* Zr3C (R-3c): r²SCAN calculated electronic band gap 0.0 eV
* AlB$_{7}$N$_{8}$ (Cmm2), -2% uniaxial deformation along [001]: PBE+D3(BJ) directionally averaged hole effective mass (harmonic mean) 2.671 m₀, energy relative to the unstrained structure 8.324 meV atom⁻¹, uniaxial tensile stress (negative in compression) -14.01 GPa
* ordered Mg$_{0.25}$Zn$_{0.75}$S (Amm2): PBE+D3(BJ) ΔE$_{f}$ -1.0 eV/atom
* LaPd2P2 (I4/mmm): revTPSS (remark: doubtful: it includes the strain energy of another functional's geometry) ΔE$_{f}$ -1.0 eV/atom
* AgAu (R-3m): EAM (force field) V/N 17 Å³/atom
* AlB$_{3}$N$_{4}$ (Imm2), at 1.5 GPa: HSE06@PBE calculated min. direct gap 4.615 eV
* Al4PAs2Sb (R3m), +0.5% uniaxial strain along [0001]: GFN1-xTB (tight binding) V/N 22 Å³/atom
* ScInGa$_{2}$O$_{6}$ (R3): rSCAN effective mass of electrons 0.31 m₀
* NaSr$_{2}$SiCl (P4mm): PET-MAD-S 1.6 (machine-learned potential) min. optical phonon freq. at Γ (imag. as negative) 46.64 1/cm
* Pb$_{3}$FeTa$_{2}$O$_{9}$ (Cm): PBE+U a-axis length 5.825 angstrom, lattice parameter b 17.68 angstrom, lattice parameter c 4.103 angstrom, β (conventional cell) 90.60 °
* Ba2SnTiO6 (Fm-3m): GGA-PBEsol (remark: without LO-TO splitting) top zone-centre optical mode 739 1/cm
* Sc$_{2}$ZnPb (P4/mmm), +1.5% uniaxial deformation along [100]: PET-OMat-S (machine-learned potential) min. optical phonon freq. at Γ (imag. as negative) 78.86 1/cm